Computed values

* ordered Sr0.5Ca0.5ScPO (space group #6): HSE06 hybrid DFT average nearest-neighbor distance around Sr (CN = 2) 2.514 Å, average nearest-neighbor distance around Ca (CN = 2) 2.461 Å